Simulation summary

We ran HSE06 ΔSCF on r2SCAN+rVV10 geometries on an F atom (in F4Ta; bonded to Ta, and to Hf of the surface; F-Ta 2.00 Å, F-surface Hf 2.20 Å) of reacted TaF5 (split into F4Ta (on Hf and O) and F (on Hf)) on bare monoclinic-phase HfO₂ (1̄11) substrate (adsorption density 0.76 nm⁻²) (remark: its lab check passed, but had no case like this; other products may be lower) and found that its F 1s BE (vs. E_vac of the adsorbate-free surface, one-point calibration to experiment) is 690.71 eV.